HSE06 predicts that the (010) surface of Pb5SSe3Te (Cm) (6.5 Å film) has a computed minimum direct band gap of 1.375 eV. r2SCAN gives the (0001) surface of TaRu3 (P63/mmc) (6.5 Å film) a surface energy γ of 2.52 J/m^2. HSE12 gives the (001) face of barium iridium germanide BaIr$_4$Ge$_6$ (I$\bar{4}$2m, no. 121) (13.4 Å thin film) a near-Fermi-level density of states (DOS, window half-width ≈ 0.2 eV) of 0.178 states/eV per atom. HSE06 predicts that the V$_\text{Hf}^{0}$ defect (site 2 of 4) in Hf$_4$NbCN$_4$ (R3m, no. 160) (30-atom supercell) has a near-Fermi-level density of states (DOS, window half-width ≈ 0.4 eV) of 0.147 states/eV per atom. r2SCAN+SOC gives the (001) face of RhPt$_2$Pd$_8$ intermetallic (C2/m, no. 12) (11.8 Å thin film) a workfunction of 4.90 eV. GW (G0W0@r2SCAN) predicts that the magnesium arsenide MgAs$_4$ (P2$_1$/c, no. 14) has an absorption edge at α = 10 μm⁻¹ of 2.112 eV, a reflectance (589 nm) of 35.70 %, a 589 nm refractive index of 3.910, an absorption index k at 589 nm of 0.464, a 193 nm refractive index of 1.639 and an absorption index k at 193 nm of 2.572. r2SCAN+rVV10 predicts that the Ag$_\text{Pd}$ defect in B20 PdAl (site fraction 1/16) (remark: doubtful) has a ΔE$_{sub}$ of 1.44 eV. HSE12s gives Ca2PF (Pmmn) a computed VBM–CBM gap of 1.91 eV. r2SCAN gives PbSnSSe (C2/m) (remark: doubtful: the cell's symmetry or starting geometry may have kept it from a lower structure) an atomic volume of 27.0 Å³ per atom. PET-OMat-S (machine-learned potential) gives MgAg$_2$Cu intermetallic (I$\bar{4}$m2, no. 119) a formation energy per atom of -0.10 eV/atom. PBEsol gives the V$_\text{Ti}^{0}$ defect (15-fold site) in titanium copper antimonide Ti$_{10}$CuSb$_5$ (C2, no. 5) (32-atom supercell, referenced to the pure elements) an energy of formation of 1.92 eV. HSE06 gives the Ta$_\text{Rh}$ defect in CsCl-type RhIn (Ta doping level: 3.12%) a near-Fermi-level density of states (DOS, window half-width ≈ 0.4 eV) of 0.313 states/eV per atom.